Task: estimate the HSE06 result for Y6ScInN8 (space group P2/m).
Answer: lattice parameter a 5.902 Å, b 3.402 Å, c-axis length 11.20 Å, density 6.037 g/cm^3, average nearest-neighbor distance ⟨d_NN⟩ 2.382 Å and β (conventional cell) 99.86 deg